Calculated properties

- La4O3S3 (space group P2/m): DFT (PBEsol) shortest S–X distance (X in the first shell) 2.697 Å, longest S bond length in the first coordination shell 2.964 Å
- SnGeSSe (space group Pm): r2SCAN+rVV10 shortest S–X distance (X in the first shell) 2.434 Å, longest S bond length in the first coordination shell 2.632 Å
- Cd6S2SeTe3 (space group Cm): DFT (LDA) shortest S–X distance (X in the first shell) 2.502 Å, longest S bond length in the first coordination shell 2.550 Å
- In3GaSe3S, sheet, -1.2% biaxial strain in its plane: DFT (LDA) (remark: doubtful) shortest S–X distance (X in the first shell) 2.313 Å
- SnGeS2 (space group Cm): DFT (LDA) shortest S–X distance (X in the first shell) 2.576 Å, longest S bond length in the first coordination shell 2.897 Å
- monoclinic Ga2S3 (space group Cc): DFT (PBE) shortest S–X distance (X in the first shell) 2.242 Å, longest S bond length in the first coordination shell 2.375 Å
- MoReS3Se (space group Pm): PBE+D3(BJ) shortest S–X distance (X in the first shell) 2.369 Å, longest S bond length in the first coordination shell 2.451 Å
- Ge2SSe (space group P21/m): rev-vdW-DF2 shortest S–X distance (X in the first shell) 2.452 Å, longest S bond length in the first coordination shell 2.491 Å
- CdAlS2Cl (space group P2/m): DFT (r2SCAN) shortest S–X distance (X in the first shell) 2.308 Å, longest S bond length in the first coordination shell 2.525 Å
- Ge4SSe2Te (space group Pm): rev-vdW-DF2 shortest S–X distance (X in the first shell) 2.422 Å, longest S bond length in the first coordination shell 2.525 Å
- HfPtS4 (space group P2/m): PBE+D3(BJ) shortest S–X distance (X in the first shell) 2.418 Å, longest S bond length in the first coordination shell 2.540 Å
- BiTaS2Se2 (space group Cm): PBE+D3(BJ) shortest S–X distance (X in the first shell) 2.323 Å, longest S bond length in the first coordination shell 2.808 Å